With LDA (CP2K, unrelaxed, basis: double-ζ polarised, grid ry: 600, mesh ang: 28, reach ang: 12, transmission mesh ang: 130), we obtain for the Mo Σ9(221) grain boundary (structure 2) a specific resistance of 0.953 fΩ m².